Simulation summary

Compound	Space group	Method	Lowest Γ-point phonon frequency excluding acoustic modes (imaginary reported as negative) [cm⁻¹]
NbPtS3Se	P3m1	rVV10	30.92